{"compound": "B5N4As", "space_group": "I-4", "method": "PBEsol", "incompressibility [GPa]": 292}
{"compound": "Al4NiPt2Cu", "space_group": "Cmmm", "method": "PET-OMat-S (machine-learned potential)", "remark": "doubtful: it relaxed to a cell whose proportions differ from the given one's by over 8%", "incompressibility [GPa]": 149}
{"compound": "K2LiP", "space_group": "R3m", "method": "PET-OMat-S (machine-learned potential)", "remark": "doubtful: it relaxed to a cell whose proportions differ from the given one's by over 8%", "incompressibility [GPa]": 10}
{"compound": "HfTiZr4N6", "space_group": "P3m1", "method": "SevenNet-0 (machine-learned potential)", "incompressibility [GPa]": 266}
{"compound": "Cs2RhClBr5", "space_group": "I4mm", "method": "PBEsol", "incompressibility [GPa]": 12}
{"compound": "TiV4O8", "space_group": "C2/m", "method": "MACE-MPA-0 (machine-learned potential)", "remark": "not the ground state", "incompressibility [GPa]": 113}
{"compound": "SnNiZr4", "space_group": "I422", "method": "MACE-MPA-0 (machine-learned potential)", "incompressibility [GPa]": 109}
{"compound": "Au2Na4PAs", "space_group": "Amm2", "method": "HISS", "incompressibility [GPa]": 34}
{"compound": "CdScCsCl6", "space_group": "P312", "method": "LDA", "incompressibility [GPa]": 20}
{"compound": "Ga3Ca2Ge", "space_group": "Cm", "method": "PET-OMAD-S (machine-learned potential)", "incompressibility [GPa]": 52}
{"compound": "PbGe7", "space_group": "Pmm2", "method": "PBEsol", "incompressibility [GPa]": 59}
{"compound": "In5AlAs6", "space_group": "R3", "method": "PBEsol", "incompressibility [GPa]": 58}